Computed values

HSE06 run on alpha-Al2O3 in R-3c, Sc on Al's site, in its lowest form at each charge (remark: the supercell may bias an open shell's anisotropy; not checked against measurements) finished: lowest principal elastic dipole moment at charge +1 and E_F = E_v (positive sign: defect expands the lattice) = 13.0 eV, intermediate principal double-force moment of the defect (elastic dipole, positive = expansive), charge +1, Fermi level at the top of the valence band = 14.3 eV, largest principal value of the elastic dipole tensor in charge state +1 with the Fermi level at the VBM (positive for lattice expansion) = 18.2 eV
transition-state theory on rev-vdW-DF2//r²SCAN+rVV10 run on OH-functionalized amorphous SiO2 (4.1 groups/nm²), reaction O-H* + Si3H8 → O-SiH2(SiH3)* + SiH4 (first ligand exchange), 1.45 nm² cell (remark: r2SCAN+rVV10 missed its lab check on barriers; one patch of a glass that a learned potential made) finished: log10(r/s⁻¹) per free site from the gas at 1 Torr and 100 °C = -15.2, log10(r/s⁻¹) per free site from the gas at 1 Torr and 200 °C = -12.0, log10(r/s⁻¹) per free site from the gas at 1 Torr and 300 °C = -9.9, log10(r/s⁻¹) per free site from the gas at 1 Torr and 400 °C = -8.5, log_10 k(100 °C) for barrier crossing by the adsorbed reactant (k in s⁻¹) = -11.2, log_10 k(200 °C) for barrier crossing by the adsorbed reactant (k in s⁻¹) = -6.3
r2SCAN run on amorphous In-Ga oxide (In:Ga = 1:1), O atom (bonded to 2 In and 1 Ga; 3.77 Å from the defect) at interstitial H (charge -1; as H on metal; nearest metals Ga at 1.5 Å, Ga at 1.7 Å, Ga at 2.9 Å, In at 3.0 Å and In at 3.3 Å) (remark: such values missed their lab check; a learned potential made the glass; usually not the lowest form at this charge) finished: ¹⁷O quadrupolar coupling constant C_Q = 6.55 MHz, electric field gradient asymmetry parameter = 0.22
r²SCAN ΔSCF on HSE06 geometries run on a-Al2O3 on a-In3GaZn2O8, In atom (bonded to 1 H at 2.05 Å and 5 O at 2.09 to 2.30 Å; bonded to the added H; 1.1 Å into the amorphous In3GaZn2O8 from the interface) at an O vacancy with added H (charge +1; 0.8 Å into the amorphous In3GaZn2O8 from the interface) in a stack (remark: atoms' shifts narrowly missed their lab check; one small model of the interface) finished: indium 3d binding energy minus its average over the interior of the amorphous In3GaZn2O8 lacking the defect = 0.76 eV
harmonic transition-state theory on r²SCAN+rVV10//rev-vdW-DF2 run on Cl transfer to the surface (SiCl4* → SiCl3* + Cl*) on the Si-terminated Mo3Si(110) slab with a preadsorbed I layer of 5.9 atoms nm⁻², 1.35 nm² cell (remark: the same calculation in rev-vdW-DF2 missed its lab check on clean surfaces' barriers; the layer rearranges into a higher form than its reference, and a lower one may exist; DFT didn't follow the whole path; may be too fast, as any rise to the separated fragments isn't counted) finished: log10 of the forward rate coefficient in s⁻¹ at 200 °C = -19.2, log10 of the forward rate coefficient in s⁻¹ at 300 °C = -13.9, log10 of the forward rate coefficient in s⁻¹ at 400 °C = -10.1, log10(s_r) at 300 °C, with s_r the reactive sticking coefficient without blocking by the layer = -26.9
r2SCAN run on Si, substitutional Pt impurity adjacent to the Na interstitial, charge +1 (remark: such values missed their lab check; the ground state's spin is unsure; one k-point can split like atoms by about 0.3 eV; the frozen core may make Si's shifts 10 to 20% too large) finished: Si 2p binding energy shift relative to defect-free bulk in the initial-state approximation (single atom 4.0 Å from the defect centre) = 0.32 eV, Si 2p binding energy shift relative to defect-free bulk in the initial-state approximation (single atom 4.1 Å from the defect centre) = 0.39 eV, mean initial-state Si 2p binding energy shift of 2 atoms at 4.8 Å from the defect centre, relative to the pristine crystal = 0.29 eV
r2SCAN run on Rh in Fm-3m, brittle cleavage along a (111) sheet of Ca solutes occupying Rh lattice sites, 4.0 Ca per nm² or 1 per 4 primitive cells of the plane, neutral cell, cut between atomic planes 2.19 Å apart (remark: r2SCAN probably overstates the clean faces' magnetism) finished: traction at a rigid opening displacement of 2.2 Å = 4.92 GPa
PBEsol ΔSCF on r²SCAN geometries run on monoclinic HfO2, substitutional N impurity at the O site adjacent to the Cu interstitial, charge +2, on the O site with 3 Hf at 2.04 to 2.14 Å, atom: N with 1 Cu at 1.84 Å and 3 Hf at 2.15 to 2.20 Å, part of the defect (remark: such values missed their lab check) finished: N 1s XPS chemical shift vs. N on the O site (q = -1) = 1.39 eV
r²SCAN on HSE06 geometries run on monoclinic ZrO2 in P21/c, C on O's site next to Si on Zr's site, charge -1, spin 1/2, on the O site with 4 Zr at a mean 2.21 Å, about C1 symmetry, nucleus: Zr with 6 O at 2.04 to 2.30 Å and 1 C at 2.38 Å, 2.38 Å from the atom with the most spin (remark: this charge is never the stable one; the isotropic part lacks core polarization; in a test radical the isotropic part was over 25% off the all-electron value) finished: axial hyperfine parameter b of ⁹¹Zr (defined by A∥ = a + 2b) = -10.9 MHz
LC-ωPBE-D3(BJ)/SMD//B3LYP-D4 run on aqueous reaction H3PO4 + [Si(O)(OSiH3)3]⁻ → [Si(O)(OSiH3)2(OP(O)(OH)2)]⁻ + SiH3(OH), undissociated molecules at 1 mol/L in pure water, no explicit solvent (remark: checked against only a few measurements) finished: reaction free energy at 25 °C = -69.7 kJ mol⁻¹
r²SCAN on r²SCAN+rVV10 geometries run on glassy HfSiO4, reaction Si-O + H2S → Si-SH + H-O of one molecule with one Si-O bond, at one 1.65 Å bond picked as typical, with the attacked Si bonded to 4 O, and the leaving O to 1 Si and 2 Hf at angles of 95° and 127° to the bond (remark: the same calculation in r2SCAN+rVV10 missed its lab check on reaction energies; a learned potential made the glass; other bonds change too; the search is unsure in glasses with a metal; the molecule splits at another bond first) finished: overall reaction energy from the free gas molecule and guest-free glass to the product (negative if downhill) = 2.15 eV
r²SCAN ΔSCF on r²SCAN+rVV10 geometries run on hexagonal La2O3(0001) hydroxylated to 10.0 OH groups/nm², C atom (in C2H3O2; bonded to 3 H and C) of reacted acetic acid (split into C2H3O2 (on La) and H (on O)), coverage 0.83 per nm² (remark: its lab check passed, but had no case like this; one of several forms of this termination; the surface is metastable, as it has a lower form; other products may be lower; a little less sure, as it converged slowly) finished: binding energy E_b of the carbon 1s level with respect to the vacuum level of the surface without adsorbates (calibrated to one measured line) = 289.42 eV
PBEsol on rescaled r²SCAN geometries run on Ru in P6_3/mmc, complex of an interstitial O atom and a substitutional S_Ru defect, 96-site supercell, 2.11 Å apart, sharing no host neighbours, O beside 3 Ru (remark: not checked against measurements; the interaction reaches far, so further shells and periodic images may matter) finished: pair binding energy (positive when binding is favorable) = 1.326 eV
HSE06 run on Ge4SeS3 in P-1, As on Se's site, an ordered alloy (remark: not checked against measurements) finished: most positive stable charge state = 0.00 e, lowest stable charge state = -1 e
r2SCAN run on an extra La atom in amorphous Ru70Ta30, relaxed from the largest voids, mean over sites (remark: a learned potential made the glass) finished: QTAIM charge of La at the saddle point of the hop with the smallest migration barrier = 0.96 e, V_B(La) at the TS of the lowest-E_a hop = 18.1 Å3, atomic magnetic moment of La at the saddle of the minimum-barrier hop = 0 μ_B, nearest-neighbour distance of La at the saddle point of the lowest-barrier hop = 2.52 Å
HSE06 ΔSCF run on SiO2/Si(001), O atom (bonded to 2 Si at 1.62 to 1.65 Å with an angle of 129°; 1.5 Å from the defect's centre; 1.9 Å into the amorphous SiO2 from the interface) at a regular Si-Si bond with added 2 H (charge 0; 1.2 Å into the amorphous SiO2 from the interface) in a stack (remark: atoms' shifts narrowly missed their lab check; one small model of the interface) finished: E_B(O 1s, with defect) − E_B(O 1s, same atom without defect) = 0.01 eV
HSE06 (relaxed in HSE06) run on interstitial H in amorphous In-Ga-Zn oxide (In:Ga:Zn = 10:1:1), 177-atom sample no. 2 (remark: a learned potential made the glass; the activation energy is too high, to judge by measurements) finished: long-range migration barrier from the lowest-energy site, charge state +1 = 1.47 eV
LAK ΔSCF on r²SCAN geometries run on orthorhombic Hf0.5Zr0.5O2 capacitor with W(001) electrodes, Hf atom (bonded to 5 O at 2.05 to 2.27 Å and 1 H at 2.22 Å; bonded to the added H; 2.0 Å into the orthorhombic Hf0.5Zr0.5O2 from the electrode's outer plane that the polarization points towards) at interstitial H (1.4 Å outside the electrode's outer plane that the polarization points towards) in a stack (remark: atoms' shifts narrowly missed their lab check; one small model of the interface; without the defect, a final state screened by an electron from the metal, up to 1 eV under the poorly screened one; a final state screened by an electron from the metal, up to 1 eV under the poorly screened one; the frozen core made Hf's shifts 21% too large in test molecules) finished: E_B(Hf 4f, with defect) − E_B(Hf 4f, same atom without defect) = 0.18 eV
HSE06 run on bixbyite In2O3 in Ia-3, substitutional Mo impurity at the In site adjacent to the F interstitial, charge +1, spin 1/2, on the In site with 6 O at a mean 2.19 Å, about C1 symmetry, nucleus: In with 6 O at 2.13 to 2.22 Å, 3.42 Å from the atom with the most spin finished: e²Qq/h of ¹¹⁵In = 192 MHz, asymmetry parameter η = 0.46, Voronoi spin population of the atom = 0.005 electrons, local s-channel spin population (PAW-sphere projection) = 0.005 electrons, p-projected spin magnetization within the atom's PAW sphere = 0.002 electrons
HSE06-D3(BJ)//r²SCAN+rVV10 run on GaAs(110) with Ga-OH and As-H surface groups, one on each top Ga and As atom, reaction O-H* + Ti(NMe2)4 → O-Ti(NMe2)3* + HNMe2 (first ligand exchange), 1.35 nm² cell (remark: not checked against measurements) finished: ΔE_ads before reaction (negative if bound) = -1.06 eV, energy of the separated products relative to the separated reactants = -1.41 eV, reaction energy at the most stable site found, from separated reactants to separated products = -1.79 eV, reaction energy from separated reactants to adsorbed products, before desorption = -1.50 eV, product desorption energy = 0.09 eV
PBEsol on r²SCAN geometries run on WN in Pm-3m, substitutional Os impurity at the N site, rich limits set by the pure elements or spontaneous vacancies, ignoring other compounds (remark: not checked against measurements) finished: solution energy of Os under W-rich conditions, relative to bulk Os = 2.32 eV, solution energy of Os under N-rich conditions, relative to bulk Os = 3.41 eV
ωB97M-V/SMD//B3LYP-D4 run on first transition state in the aqueous cleavage of the Si-H bond of SiH-H on an edge of a ten-atom cage cut from silicon and capped with H, as on a (100) face (a cluster model of silicon) by HF2⁻, 3 further explicit waters, etchant at 1 mol/L, associative path; at this point: Si-F forms and 2 H transfers finished: Wiberg bond index (WBI) for the Si-H bond to the departing group = 0.93, intrinsic atomic orbital partial charge on the central silicon atom = 0.44 e, leaving H atom charge (IAO) = -0.14 e, Wiberg bond index of the forming Si–F bond = 0.17
LAK on r²SCAN geometries run on amorphous In-Ga-Zn oxide (In:Ga:Zn = 2:1:3), O atom (bonded to 1 In and 3 Zn; 2.58 Å from the defect) at interstitial H (charge +1; as a hydroxyl; nearest metals Zn at 2.4 Å, Zn at 2.5 Å, In at 2.5 Å, Ga at 2.7 Å and In at 2.7 Å) (remark: such values missed their lab check; a learned potential made the glass; includes a lasting rearrangement of the glass) finished: ¹⁷O quadrupolar coupling constant C_Q = 2.15 MHz
r²SCAN on r²SCAN+rVV10 geometries run on clean β-Ga2O3(010) slab, surface Ga atom (bonded to 5 O; 1.7 Å below the adsorbate-free surface's top heavy atom) beside the adsorbed product of the step Hf(NMe2)4 → Hf(NMe2)3* + NMe2*, coverage 0.73 per nm² (remark: the surface is metastable, as it has a lower form; the product may have lower forms) finished: net Bader charge of the gallium atom in the ground state = 1.95 e, QTAIM charge of Ga in the presence of the core hole, including the hole's charge = 2.32 e